Simulation summary

We ran r2SCAN+rVV10 on Ir$_{3}$OsSb$_{3}$Te$_{2}$S$_{3}$ in R3, no. 146 and found that its formation energy from the elements is -0.43 eV atom⁻¹.
We ran hybrid DFT (HSE06) on KGdCuWO$_{6}$ in P2$_{1}$/m, no. 11 and found that its atomic volume is 13.4 Å^3/atom.
When ZrMo$_{3}$N$_{6}$ in P6$_{3}$/mcm, no. 193 is calculated with DFT (r2SCAN), the B$_{0}$ is 222 GPa.
When La$_{3}$SiTe$_{2}$ (001) in I4/mmm, no. 139 is calculated with r2SCAN+rVV10, the surface energy is 0.44 J m-2.
We ran DFT (r2SCAN) on NaSrWReO$_{8}$ in I$\bar{4}$, no. 82 and found that its crystal density is 5.89 g/cm³, its formation energy with respect to competing phases is 22 meV per atom and its cohesive energy of the solid is 5.84 eV atom⁻¹.
When Ba7Bi2V6O25 in P1 is calculated with DFT (r2SCAN), the magnetic moment per atom is 0.00 μ_B/atom.
When the (01-12) surface of TlMg24Cd7PS31 in R3m is calculated with DFT (r2SCAN), the surface energy is 0.62 J m-2.
We ran DFT (r2SCAN) on the (111) surface of Ta3Co2OsN in Fd-3m (no spin) and found that its surface energy is 2.72 J m-2.
When Hf7Pd35Te12 in C2/m is calculated with DFT (r2SCAN), the crystal density is 9.52 g/cm³, the formation energy with respect to competing phases is 32 meV per atom, the cohesive energy of the solid is 4.60 eV atom⁻¹ and the electronic DOS g(E$_{F}$) is 0.44 per eV per atom.
When Sr$_{3}$SiO$_{5}$ in P4/ncc, no. 130 is calculated with DFT (r2SCAN), the computed energy gap is 4.65 eV.
We ran DFT (r2SCAN) on Ta$_{2}$Al$_{2}$GeSi (113) in Amm2, no. 38 and found that its surface energy is 1.52 J m-2.
We ran r2SCANh on rhombohedral BiAlO$_{3}$ in R3c, no. 161 and found that its computed lowest direct bandgap is 4.21 eV, its crystal density is 8.53 g/cm³ and its formation energy with respect to competing phases is 59 meV per atom. As measured, it has a density of 8.201 g/cm³ (perovskite, from unit-cell volume).
We ran DFT (r2SCAN) on TiWC$_{2}$ in R3m, no. 160 and found that its magnetic moment per atom is 0.00 μ_B/atom.
When the (001) surface of KTi2Ta4Bi2 in I4/mmm is calculated with DFT (r2SCAN), the workfunction is 2.19 eV.
We ran r2SCAN+rVV10 on Cs2ZnHfS4 in Fddd and found that its formation energy from the elements is -1.53 eV atom⁻¹.
We ran DFT (r2SCAN) on Ba$_{2}$CaMoO$_{6}$ in I4/m, no. 87 and found that its formation energy from the elements is -2.96 eV atom⁻¹.
We ran DFT (r2SCAN) on Ni$_{3}$Ga$_{2}$Ge (0001) in P6/mmm, no. 191 (slab: large) and found that its r²SCAN adsorption energy of H is -0.64 eV, its r²SCAN adsorption energy of Cl is -1.24 eV and its E$_{ads}$(H) − E$_{ads}$(Cl) (r2SCAN) is 0.61 eV.
We ran r2SCAN+U on Fe2VO4(AsO4) in Amm2 and found that its shear elastic modulus is 57 GPa and its elastic modulus (E) is 142 GPa.
When ZrGeO3 in P21/c is calculated with DFT (r2SCAN), the atomic volume is 14.0 Å^3/atom.
We ran r2SCAN+U on triclinic MnSiAs₂O₆ in P1̄ (species: As2O3 O2) and found that its energy to give off solid As2O3 is 0.14 eV per formula unit of As₂O₃, its weight fraction released as As$_{2}$O$_{3}$ in the first step is 60.2 %, its O$_{2}$ release energy is 4.61 eV per molecule and its weight fraction released as O$_{2}$ in the first step is 14.6 %.
We ran r2SCANh on Na4MgIn2GeSe2S6 in P2/m and found that its atomic volume is 20.8 Å^3/atom.
We ran hybrid DFT (HSE06) on Zn$_{2}$GeSiAs$_{4}$ in I$\bar{4}$, no. 82 and found that its computed lowest direct bandgap is 1.59 eV.
When Dy$_{4}$O$_{5}$S in P$\bar{3}$m1, no. 164 is calculated with DFT (r2SCAN), the crystal density is 8.53 g/cm³ and the formation energy with respect to competing phases is 30 meV per atom.
We ran BEEF-vdW, with faces that a learned potential relaxed and DFT didn't on Gd$_{2}$Hf$_{2}$O$_{7}$ in Fd$\bar{3}$m, no. 227 and found that its formation energy of a 5 nm nanoparticle from MLIP-relaxed slabs (no DFT relaxation) is -3.373 eV atom⁻¹.
When Ti$_{2}$VMo$_{3}$Os in Pnma, no. 62 is calculated with DFT (r2SCAN), the formation energy from the elements is -0.32 eV atom⁻¹.
When TaZnGaAl in Pmmm, no. 47 is calculated with DFT (r2SCAN), the shear elastic modulus is 75 GPa and the elastic modulus (E) is 192 GPa.
When TiVN in P4/nmm is calculated with DFT (r2SCAN), the formation energy from the elements is -1.35 eV atom⁻¹.
When Rb$_{3}$Ca$_{2}$F$_{7}$ in I4/mmm, no. 139 is calculated with hybrid DFT (HSE06), the computed energy gap is 8.31 eV.
We ran r2SCAN+U+rVV10 on CuPdSi$_{2}$O$_{6}$ in Pmma, no. 51 and found that its magnetic moment per atom is 0.00 μ_B/atom.
When Gd$_{2}$Mn$_{2}$O$_{7}$ (111) in Fd$\bar{3}$m, no. 227 is calculated with DFT (r2SCAN) (remark: may be polar), the surface energy is 1.33 J m-2.
We ran DFT (r2SCAN) on NaLa$_{3}$SiS$_{3}$ in I4$_{1}$32, no. 214 and found that its computed energy gap is 0.07 eV.
We ran DFT (r2SCAN) on Nb$_{3}$Co$_{2}$Au$_{3}$ in P2/m, no. 10 and found that its maximum local magnetic moment is 1.64 μ_B, its μ_0M_s is 0.00 T, its absolute spin polarisation at the Fermi level is 0.00 % and its energetic preference for ferromagnetism over the lowest-lying alternative ordering is -29 meV per magnetic atom.